Simulation summary

Task: estimate the GW (G₀W₀@PBE) result for Sc6TeO12 (space group R-3) (at 12 GPa).
Answer: theoretical minimum direct energy gap 6.201 eV and median of the optical transition energies 10.77 eV

Task: estimate the HSEsol result for NbWAl2Rh2 (space group Imm2).
Answer: D(E) averaged from about 0.2 eV below to about 0.2 eV above E$_F$ 0.641 states/eV per atom

Task: estimate the LDA (VWN) result for ScNbMnFe (space group P4$_2$/mmc, no. 131).
Answer: theoretical band gap 0.0 eV

Q: What does r²SCAN give for Ba$_4$CuAgO$_8$ (space group Cmmm, no. 65)?
A: The V/N is 15 Å³ per atom.